First-principles data

triclinic Ag12Ge6OS12 (space group P1), H interstitial defect / the study of a defect (r²SCAN, against HSE06's band edges) / mid-gap defect formation energy in the most favourable chemical-potential limit 1.34 eV
rhombohedral ordered GaSe0.5S0.5 (space group R3m), H interstitial defect / the study of a defect (r²SCAN+rVV10, against HSE06's band edges) / mid-gap defect formation energy in the most favourable chemical-potential limit 1.69 eV
AgAlSi2As4 (space group I-4), interstitial H / the study of a defect (r²SCAN, against HSE06's band edges) / mid-gap defect formation energy in the most favourable chemical-potential limit 1.67 eV
orthorhombic ordered W0.5Mo0.5Se0.5S1.5 (space group Pnma), H interstitial defect / the study of a defect (r²SCAN+rVV10, against HSE06's band edges) / mid-gap defect formation energy in the most favourable chemical-potential limit 2.00 eV
hexagonal BaZnOTe (space group P63mc), substitutional Cu on the Zn site / the study of a defect (r²SCAN, against HSE06's band edges) / mid-gap defect formation energy in the most favourable chemical-potential limit -0.01 eV
TlLaMo2O8 (space group I-4), Tl vacancy / the study of a defect (r²SCAN, against HSE06's band edges, with one trapped carrier's self-interaction removed) / mid-gap defect formation energy in the most favourable chemical-potential limit 0.13 eV
LiCuZnSiS4 (space group I-4), Ni on Cu's site / the study of a defect (r²SCAN, against HSE06's band edges) / mid-gap defect formation energy in the most favourable chemical-potential limit 0.49 eV
tetragonal ZnBe4Te5 (space group I-4), H interstitial defect / the study of a defect (r²SCAN+rVV10, against HSE06's band edges) / mid-gap defect formation energy in the most favourable chemical-potential limit 1.78 eV
triclinic Li3Ba3CuZnGe2SiS12 (space group P1), substitutional P on the S site / the study of a defect (r²SCAN, against HSE06's band edges, with one trapped carrier's self-interaction removed) / mid-gap defect formation energy in the most favourable chemical-potential limit 1.49 eV / acceptor-related emission peak energy 1.72 eV
monoclinic Ba3PtZrSe3S3 (space group Cc), substitutional K on the Ba site / the study of a defect (r²SCAN, against HSE06's band edges, with one trapped carrier's self-interaction removed) / mid-gap defect formation energy in the most favourable chemical-potential limit 0.02 eV
Be2GaPN4 (space group Pmn21), interstitial Be / the study of a defect (r²SCAN, against HSE06's band edges) / mid-gap defect formation energy in the most favourable chemical-potential limit 4.80 eV / formation energy of the interstitial with the Fermi level at midgap, referenced to the pure element 3.60 eV
perovskite bismuth indate (space group Pna21), Na interstitial defect / the study of a defect (r²SCAN, against HSE06's band edges, with one trapped carrier's self-interaction removed) / mid-gap defect formation energy in the most favourable chemical-potential limit 2.47 eV / interstitial incorporation energy of sodium from its elemental phase, with the Fermi level at the centre of the band gap 0.65 eV
NaTl7U2O10 (space group P1), N on O's site / the study of a defect (r²SCAN, against HSE06's band edges) / mid-gap defect formation energy in the most favourable chemical-potential limit 3.06 eV
hexagonal AlNbO3 (space group P-62m), H interstitial defect / the study of a defect (r²SCAN, against HSE06's band edges) / mid-gap defect formation energy in the most favourable chemical-potential limit 1.97 eV
monoclinic ordered Ga0.2Al0.8As0.6P0.4 (space group P21), substitutional Ge on the As site / the study of a defect (r²SCAN, against HSE06's band edges) / mid-gap defect formation energy in the most favourable chemical-potential limit 0.61 eV
tetragonal ordered ZnTe0.25Se0.25S0.5 (space group I-4), substitutional P on the S site / the study of a defect (r²SCAN, against HSE06's band edges) / mid-gap defect formation energy in the most favourable chemical-potential limit 0.32 eV
KMg2BiTe (space group Pnma), interstitial H / the study of a defect (r²SCAN, against HSE06's band edges, with one trapped carrier's self-interaction removed) / mid-gap defect formation energy in the most favourable chemical-potential limit 1.30 eV
GaAl3O6 (space group R3), interstitial Cl / the study of a defect (r²SCAN, against HSE06's band edges) / mid-gap defect formation energy in the most favourable chemical-potential limit 10.72 eV / interstitial incorporation energy of chlorine from its elemental phase, with the Fermi level at the centre of the band gap 9.52 eV
rhombohedral SrCa2Te2I2 (space group R-3m), substitutional Sb on the Te site / the study of a defect (r²SCAN+rVV10, against HSE06's band edges) / mid-gap defect formation energy in the most favourable chemical-potential limit 0.64 eV
rhombohedral TlDy4In3Se8 (space group R-3m), H interstitial defect / the study of a defect (r²SCAN+rVV10, against HSE06's band edges) / mid-gap defect formation energy in the most favourable chemical-potential limit 1.02 eV / formation energy of H_i⁺ at the VBM 2.09 eV
monoclinic K2PbSnI2Cl4 (space group P21/c), substitutional S on the Cl site / the study of a defect (r²SCAN+rVV10, against HSE06's band edges, with one trapped carrier's self-interaction removed) / mid-gap defect formation energy in the most favourable chemical-potential limit 0.39 eV
tetragonal ordered Al2PI1.5Br1.5 (space group I-4), substitutional Te on the I site / the study of a defect (r²SCAN, against HSE06's band edges) / mid-gap defect formation energy in the most favourable chemical-potential limit 0.69 eV
Sr3Te2Br2 (space group R-3m), Rb on Sr's site / the study of a defect (r²SCAN+rVV10, against HSE06's band edges, with one trapped carrier's self-interaction removed) / mid-gap defect formation energy in the most favourable chemical-potential limit 0.38 eV
chalcopyrite copper aluminum sulfide, substitutional Ni on the Cu site / the study of a defect (r²SCAN, against HSE06's band edges) / mid-gap defect formation energy in the most favourable chemical-potential limit 0.36 eV